Simulation summary

When a Rh-on-Mg substitution in orthorhombic ZnMgO2 (space group Pmc21) (chemically ordered alloy) is calculated with DFT-HSE06, the distance between Rh and its nearest neighbor O in the 0 charge state is 2.12 angstrom and the off-centre displacement of the Rh atom at charge 0 is 0.03 angstrom.